First-principles data

When Cs3PdSn3Bi in P21/m is calculated with PBE, the net magnetic moment μ is 0.00 μB/atom.

When Cu₂NiO₃ in Pmmn is calculated with r²SCAN, the net magnetic moment μ is 0.00 μB/atom.